Simulation summary

- an N vacancy near the interface of pseudomorphic Al0.5Ga0.5N on GaN(0001), 0.9 Å into the GaN from interface 2, the N face, (000-1), of GaN against Al0.5Ga0.5N, at a site bonded to 1 Al + 3 Ga: HSE06 (remark: one site in one model; this method missed its lab check) thermodynamic charge transition level ε(+1/0) referenced to the Al0.5Ga0.5N valence band maximum 3.52 eV, distance below the Al0.5Ga0.5N CBM of the Fermi level at which charge states +1 and 0 have equal formation energy 0.62 eV